Within r²SCAN, CaNi2O4 (space group Pbcm) is found to have a volume of 10.0 Å³ per atom. Within r²SCAN, ZnBe4Se5 (space group I-4m2) is found to have a shear modulus of 49 GPa and a Young's modulus of 122 GPa. AlTi2Nb2N5 (space group I4/mmm) (spin-orbit: if heavy) was studied in isotropic Eliashberg theory in r²SCAN, where its superconducting temperature by isotropic Eliashberg theory equals 16.7 K. Within Boltzmann equation in PET-MAD, on a structure that the potential relaxed and DFT didn't, CdS2 (space group Pa-3) (temperature: 300) is found to have a share of the lattice thermal conductivity that is tunnelling between modes at 300 K by the Boltzmann equation in a learned potential of 6.00 %, a share of the heat-carrying phonons' scattering that is by four-phonon collisions at 300 K by the Boltzmann equation in a learned potential of 7.0 %, a free path beyond which half of the heat is carried at 300 K by the Boltzmann equation in a learned potential of 58.2 nm, a lattice thermal conductivity along a at 300 K by the Boltzmann equation in a learned potential of 3.00 W/(m K), a lattice thermal conductivity along b at 300 K by the Boltzmann equation in a learned potential of 3.00 W/(m K) and a lattice thermal conductivity along c at 300 K by the Boltzmann equation in a learned potential of 3.00 W/(m K). Within r²SCAN, NiPt2In6 (space group I4/mmm) is found to have a density of 9.93 g/cm³, an energy above competing phases of 7 meV/atom, a cohesive energy of 3.84 eV/atom and a states at Fermi level of 0.39 per eV per atom. NaCuSi6As6 (space group P2/m) was studied in r²SCAN, where its magnetic moment equals 0.00 μB per atom. Within r²SCAN, MgSc2Hf2TiN6 (space group C2/m) is found to have a least plasma energy over polarisations of 4.68 eV, a ratio of the second-greatest to the greatest of the three principal plasma energies of 0.94, a share of sunlight that a flat surface absorbs of 54 %, a transmittance of daylight through a film 200 nm thick of 7 %, a plasmonic quality −ε1/ε2 at 555 nm of 0.00 and a reflectance at 555 nm of 11 %. Within r²SCAN+rVV10, wurtzite InSb is found to have a density of 5.65 g/cm³, an energy above competing phases of 11 meV/atom and a cohesive energy of 2.90 eV/atom. As measured, InSb (F-43m) has a density of 5.76 g/cm³ (solid at its melting point) and a cohesive energy of 523 kJ/mol (298 K, enthalpy of atomization at 25 C). La3MgH4 (space group P4/mmm) was studied in r²SCAN, where its formation energy equals -0.56 eV per atom. Within r²SCAN, Tl4(TeO3)3 (space group P3_1) is found to have a density of 6.97 g/cm³, an energy above competing phases of 53 meV/atom and a cohesive energy of 3.51 eV/atom. Cs2MgSnCl6 (space group Fm-3m) (temperature: 600, bands: hse06, carriers: holes, doping: 19) was studied in AMSET without the carriers' screening of phonons (r²SCAN's bands fitted to HSE06's, with spin-orbit coupling), where its mobility of holes at 600 K by AMSET equals 1 cm²/(V s), its mobility of holes at 600 K by AMSET along the second-best axis equals 1 cm²/(V s), its share of polar phonons in the pure crystal's scattering of holes at 600 K equals 89 %, its rate at which polar phonons scatter holes in the pure crystal at 600 K equals 1546.5 per ps, its mobility with 10¹⁹ holes per cm³ at 600 K by AMSET equals 1 cm²/(V s) and its conductivity with 10¹⁹ holes per cm³ at 600 K by AMSET equals 1 S/cm. Zn10Ni3O16 (space group C2/m) was studied in DD-RSH-CAM with spin-orbit coupling, where its calculated excess of the least direct gap over the band gap by DD-RSH-CAM equals 0.00 eV.